When the ZrCoSi(001) surface (Pnma) (7.0 Å film) is calculated with HSE06, the computed electronic band gap is 0.00 eV.